Simulation summary

Formula & System & Functional & Remark & Smallest bonded Si–O distance [Å] & Maximum bond distance r$_{max}$(Si–O) [Å] & d(Si–N_ads) [Å] \\
\hline
dehydrated a-SiO$_{2}$ (strained, exposed Si sites, 1.4 free OH nm⁻²) & surface Si atom (bonded to 4 O, and to N of the adsorbate; 1.4 Å below the adsorbate-free surface's top heavy atom) beside intact adsorbed trimethyl(pyrrolidino)silane, coverage 0.69 per nm² & r2SCAN+rVV10 & one small patch, and a learned potential made the glass; the surface is metastable, as it has a lower form & 1.71 & 1.74 & 1.96 \\